Crystal, Space group, Functional, Volume [Å³/atom]
HfPt5Al4, #123, r²SCAN, 15.1